{"formula": "Y2MgGeO6", "sg": "P21/c", "xc": "hybrid DFT (HSE06)", "electronic permittivity": 3.76, "lowest optical vibration at Γ [cm⁻¹]": 112, "highest vibration at Γ, with the longitudinal shift [cm⁻¹]": 707}
{"formula": "tetragonal Na₈GdGa₄AlGe₆O₂₄(BH₄)₂", "sg": "P4̄", "xc": "DFT (r2SCAN)", "shear modulus [GPa]": 18, "Young's modulus [GPa]": 47}